DFT results

According to PET-OMat-S+D3(BJ) (machine-learned potential), MgGeSb2 (space group Pna21) (+1% biaxial strain in the (001) plane, other dimensions held) has an energy relative to the unstrained structure of 1.875 meV per atom and an average in-plane stress (σxx + σyy)/2 (tensile > 0) of 0.943 GPa.
At the PBE level, KNbO2S (space group #99) shows an elastic stiffness coefficient c11 of 154.6 GPa, an elastic stiffness coefficient c12 of 71.54 GPa, an elastic stiffness coefficient c13 of 34.95 GPa, an elastic stiffness coefficient c33 of 55.56 GPa and an elastic stiffness coefficient c44 of -0.71 GPa.
According to r²SCAN, Ba2Ta2O7 (space group #74) (+1.5% biaxial strain in the (010) plane) has an a of 7.767 Å, a length of lattice vector b of 10.56 Å, a c of 8.102 Å, a mass per unit volume of 7.481 g/cc, an average nearest-neighbour interatomic distance of 2.093 Å and a shortest Ta–neighbor distance in the first coordination shell of 1.944 Å.
According to PBE+D3(BJ), ordered MoVS3.5Se0.5 (space group #6) has a shortest V–neighbor distance in the first coordination shell of 2.344 Å and a maximum first-shell bond length around vanadium of 2.349 Å.
At the PET-OMat-S (machine-learned potential) level, CaZrGa2Pb2 (space group Amm2) shows an average volume per atom of 25.2 Å3/atom.
At the SevenNet-0 (machine-learned potential) level, Hf3Pt2Si3 (space group Cmcm) shows a bulk elastic modulus of 163 GPa.
According to PET-OMat-S (machine-learned potential), ordered Cd0.5Hg0.5S0.5Se0.5 (space group #25) has a formation energy of -0.39 eV per atom.
According to r²SCAN, PtBi2 (space group #157) (-2% biaxial strain in the (0001) plane) has a density of states within about 0.2 eV of the Fermi energy of 0.331 states/eV per atom.
According to MACE-MPA-0 (machine-learned potential), KLaSiS4 (space group P21/m) (-1.5% uniaxial strain along [100]) has an energy relative to the unstrained structure of 0.802 meV per atom and a uniaxial stress (tension positive) of -0.629 GPa.
At the HSE06@PBE level, Mg5HgTe6 (space group #156) (on the lattice of Cd5HgTe6) shows a computed VBM–CBM gap of 1.67 eV.
At the PET-MAD-S 1.6 (machine-learned potential) level, ordered Sn0.5Si0.5C (space group #115) (-1.6% uniaxial strain along [100]) shows an energy relative to the unstrained structure of 3.685 meV per atom and a uniaxial stress (tension positive) of -5.651 GPa.
At the r²SCAN level, a sheet of MoSSe (+1% biaxial strain in its plane) shows an average nearest-neighbour interatomic distance of 2.452 Å, a separation of the outermost nuclei along the surface normal of 3.320 Å, a shortest Se–neighbor distance in the first coordination shell of 2.534 Å and a maximum first-shell bond length around selenium of 2.543 Å.
According to PBE, Cs3YbF6 (space group #225) has an average volume per atom of 25.1 Å3/atom.
At the PBE level, cubic WO3 (-1.2% uniaxial strain along [111]) (remark: without LO-TO splitting) shows a highest Γ-point phonon frequency of 561 cm-1.
At the PBEsol level, ordered Hf0.75Zr0.25O2 (space group #121) (-1% uniaxial strain along [001]) shows an energy relative to the unstrained structure of 1.279 meV per atom and a uniaxial stress (tension positive) of -3.360 GPa.
According to WC, L12 AuPd3 (space group #221) has a density of states within about 0.2 eV of the Fermi energy of 1.307 states/eV per atom.